Calculated properties

r2SCAN predicts that HfTiAu2 [P4mm] (at 10 GPa) has a cell volume per atom of 17.1 Å3/atom.